Computed values

According to r2SCAN, an O atom (bonded to 1 Ga and 3 Zn; to 1 Ga and 2 Zn without the defect; 2.98 Å from the defect) at interstitial H (charge -1; as a hydroxyl; nearest metals Zn at 2.3 Å, In at 2.6 Å, Zn at 2.9 Å, In at 2.9 Å and Ga at 2.9 Å) in amorphous InGaZnO4 of low density (5.53 g/cm³) (remark: not checked against measurements; a learned potential made the glass; metals trap two of the electrons, and in HSE06 such forms are almost never as stable as charge +1; without the cell's charged background, about 0.2 eV higher per unit of positive charge; with the core hole its sign may differ) has an initial-state contribution to the O 1s binding energy shift from the average over O atoms in the defect-free film of 0.20 eV and a change in the atom's initial-state O 1s binding energy on introducing the defect of 0.63 eV.

According to r2SCAN, an O atom (bonded to 2 In and 2 Zn; 2.74 Å from the defect) at an O vacancy (charge +2; the missing O was bonded to 1 In, 1 Ga and 2 Zn; nearest metals Zn at 2.0 Å, Ga at 2.1 Å, In at 2.3 Å, Zn at 2.8 Å and Zn at 3.0 Å) in amorphous indium gallium zinc oxide with an atomic ratio of In:Ga:Zn = 5:1:6 (remark: not checked against measurements; a learned potential made the glass; without the cell's charged background, about 0.2 eV higher per unit of positive charge; with the core hole its sign may differ) has an initial-state contribution to the O 1s binding energy shift from the average over O atoms in the defect-free film of 0.19 eV and a change in the atom's initial-state O 1s binding energy on introducing the defect of 0.53 eV.

At the r2SCAN level, an O atom (bonded to 1 Ga and 3 Zn; 3.24 Å from the defect) at interstitial H (charge -1; as a hydroxyl; nearest metals Zn at 2.4 Å, Zn at 2.5 Å, Zn at 2.6 Å, Ga at 2.6 Å and Zn at 3.0 Å) in amorphous indium gallium zinc oxide with an atomic ratio of In:Ga:Zn = 1:3:6 (remark: not checked against measurements; a learned potential made the glass; metals trap two of the electrons, and in HSE06 such forms are almost never as stable as charge +1; includes a lasting rearrangement of the glass; without the cell's charged background, about 0.2 eV higher per unit of positive charge; with the core hole its sign may differ) shows an initial-state contribution to the O 1s binding energy shift from the average over O atoms in the defect-free film of 0.23 eV and a change in the atom's initial-state O 1s binding energy on introducing the defect of 0.17 eV.

According to r2SCAN, an O atom (bonded to 3 In; 3.91 Å from the defect) at interstitial H (charge +1; as a hydroxyl; nearest metals In at 2.5 Å, In at 2.5 Å, In at 2.6 Å, In at 2.7 Å and In at 2.8 Å) in amorphous-phase In2O3 (remark: not checked against measurements; a learned potential made the glass; without the cell's charged background, about 0.2 eV higher per unit of positive charge; with the core hole its sign may differ) has an initial-state contribution to the O 1s binding energy shift from the average over O atoms in the defect-free film of -0.59 eV and a change in the atom's initial-state O 1s binding energy on introducing the defect of 0.11 eV.

According to r2SCAN, an O atom (bonded to 2 Ga and 2 Zn; 3.84 Å from the defect) at an O vacancy holding one H (charge +1; as H on metal; the missing O was bonded to 2 In, 1 Ga and 1 Zn; nearest metals In at 2.1 Å, In at 2.2 Å, Ga at 2.2 Å, Zn at 2.6 Å and Zn at 3.6 Å) in amorphous indium gallium zinc oxide with an atomic ratio of In:Ga:Zn = 1:3:2 (remark: not checked against measurements; a learned potential made the glass; without the cell's charged background, about 0.2 eV higher per unit of positive charge; with the core hole its sign may differ) has an initial-state contribution to the O 1s binding energy shift from the average over O atoms in the defect-free film of 0.54 eV and a change in the atom's initial-state O 1s binding energy on introducing the defect of 0.26 eV.

According to r2SCAN, an O atom (bonded to 4 In; 3.79 Å from the defect) at an O vacancy holding one H (charge +1; as H on metal; the missing O was bonded to 2 In and 1 Zn; nearest metals Zn at 1.8 Å, In at 2.0 Å, In at 2.3 Å, In at 3.3 Å and Zn at 3.5 Å) in amorphous indium gallium zinc oxide with an atomic ratio of In:Ga:Zn = 2:1:3 (remark: not checked against measurements; a learned potential made the glass; without the cell's charged background, about 0.2 eV higher per unit of positive charge; with the core hole its sign may differ) has an initial-state contribution to the O 1s binding energy shift from the average over O atoms in the defect-free film of 0.04 eV and a change in the atom's initial-state O 1s binding energy on introducing the defect of -0.02 eV.

At the r2SCAN level, an O atom (bonded to 1 In and 2 Ga; 2.73 Å from the defect) at an O vacancy holding one H (charge +1; as H on metal; the missing O was bonded to 2 Ga and 1 Zn; nearest metals Ga at 1.7 Å, Ga at 1.9 Å, Zn at 2.0 Å, In at 3.2 Å and Zn at 3.4 Å) in amorphous indium gallium zinc oxide with an atomic ratio of In:Ga:Zn = 1:1:2 (remark: not checked against measurements; a learned potential made the glass; without the cell's charged background, about 0.2 eV higher per unit of positive charge; with the core hole its sign may differ) shows an initial-state contribution to the O 1s binding energy shift from the average over O atoms in the defect-free film of 0.29 eV and a change in the atom's initial-state O 1s binding energy on introducing the defect of 0.38 eV.

At the r2SCAN level, an O atom (bonded to 3 Ga; 3.26 Å from the defect) at an O vacancy (charge 0; the missing O was bonded to 2 Ga and 1 Zn; nearest metals Zn at 1.6 Å, Ga at 1.6 Å, Ga at 1.6 Å, Ga at 3.1 Å and Ga at 3.3 Å) in amorphous indium gallium zinc oxide with an atomic ratio of In:Ga:Zn = 1:2:1 (remark: not checked against measurements; a learned potential made the glass; with the core hole its sign may differ) shows an initial-state contribution to the O 1s binding energy shift from the average over O atoms in the defect-free film of -0.24 eV and a change in the atom's initial-state O 1s binding energy on introducing the defect of 0.00 eV.